tin(II) iodide, nanosheet by DFT-LDA -> ionization potential 6.2 eV